formula & space group & case & functional & result & measured \\
\hline
BiHgI5 & P4/n & - & r²SCAN+rVV10 & density ρ 5.95 g cm⁻³; cohesive energy per atom 1.89 eV/atom & - \\
CuAuS & Cmcm & - & r²SCAN & computed VBM–CBM gap 0.07 eV & - \\
LiH$_2$PO$_4$ & #9 & - & r²SCAN & electronic part of the relative permittivity (ε$_{el}$) 2.31; lowest zone-center optical phonon frequency 110 cm^-1; wavenumber of the highest vibrational mode at the Brillouin zone center with TO–LO splitting 3575 cm^-1 & - \\
Mo$_7$Mn & #229 & - & r²SCAN & maximum on-site magnetic moment 3.22 Bohr magnetons; saturation magnetization 0.22 T; unsigned degree of spin polarisation at E$_F$ 2 %; energy advantage of parallel spin alignment over the best alternative arrangement 147 meV per magnetic atom & - \\
Heusler Ru$_2$TiAl & #225 & - & GGA-PBEsol & ω$_{log}$ 22.0 meV; clean-limit London penetration depth 49 nm; clean-limit coherence length 215 nm; relative width of the superconducting gap distribution on the Fermi surface 65 %; electron–phonon coupling constant times mean square phonon energy 294 meV² & - \\
SrCaTi2O6 & Cmcm & - & r²SCAN with independent particles and HSE06's gap, where absorption reaches 1 per μm & threshold energy hν for an absorption coefficient of 1 per micron 3.84 eV & - \\
RbNbO2Cl2 & P21/m & gap: HSE06, wavelength: 589, thickness: 500 & r²SCAN+rVV10 with independent particles and HSE06's gap, at 589 nm & refractive index at 589 nm (for photon energies below the direct gap) 1.98; Δn at 589 nm (for hν < direct E$_g$) 0.140 & - \\
KI$_5$O$_{12}$ & #5 & - & r²SCAN, of the electrons alone, at long wavelengths & index of refraction 1.969; Δn 0.303 & - \\
LuAgCd$_2$Se$_4$ & #156 & - & r²SCAN+rVV10 & V/N 26.8 Å³/atom & - \\
CaNiBN & #129 & - & r²SCAN+rVV10 & density ρ 4.44 g cm⁻³; ΔE vs. competing phases -68 meV/atom; cohesive energy per atom 5.57 eV/atom; D(E$_F$) 0.12 per eV per atom & density 4.309 g/cm³ (tetragonal, from X-ray cell) \\
CsSi$_4$(SeH)$_3$Se$_7$ & #1 & - & r²SCAN+rVV10 & V/N 28.5 Å³/atom & - \\
alpha-BeCl2 & Ibam & - & r²SCAN+rVV10 & total magnetic moment per atom 0.00 μ_B/atom & - \\